DFT results

## SiO₂(101) (α-cristobalite, single SiOH: 4.9 nm⁻²), C atom (in C6H20HfN3O3Sn; bonded to 3 H and N; C-N 1.47 Å; one of 2 alike) of the adsorbed product of the step Sn-O-H* + Hf(NMe2)4 → Sn-O-Hf(NMe2)3* + HNMe2 (earlier: SnCl4 binds at O-H and loses Cl as HCl, then H2O replaces the grafted group's Cl with OH, releasing HCl (three times)), adsorbed at a surface density of 0.61 × 10¹⁴ per cm²
r2SCAN ΔSCF on r2SCAN+rVV10 geometries results
remark: its lab check passed, but had no case like this; the product may have lower forms
E_B(C 1s) (adsorbate-free surface E_vac = 0, calibrated to one experimental line): 291.62 eV